compound & case & theory & Rh-C separation at the saddle point for the dissociating bond [Å] & ν_imag of the transition state (magnitude, slab frozen) [1/cm] & net Bader charge of the adsorbate at the transition state [e] & ZPE correction to the forward barrier [eV] \\
\hline
reaction Rh(acac)(CO)* → Rh(acac)* + CO* on Rh(211) & acac: acetylacetonate & rev-vdW-DF2 & 2.21 & 65 & -0.44 & -0.01 \\